Computed values

At the optB88-vdW level, MnW3B8 (Fmmm) (remark: not the ground state; doubtful: it includes the strain energy of another functional's geometry) shows an energy of mixing from MnB2 and WB2 in the P6/mmm structure of -4.629 meV/atom.